{"compound": "clean monoclinic HfO₂(001) surface", "system": "surface Hf atom (bonded to 5 O, and to C of the adsorbate; 0.8 Å below the adsorbate-free surface's top heavy atom) beside intact adsorbed SiMe4, surface concentration Γ = 0.95 nm⁻²", "method": "HSE06 ΔSCF on r2SCAN+rVV10 geometries", "remark": "its lab check passed, but had no case like this; the surface is metastable, as it has a lower form; less sure for a transition metal in a compound", "core-level Hf 4f7/2 binding-energy shift (relative to the substrate's own line) [eV]": 0.14}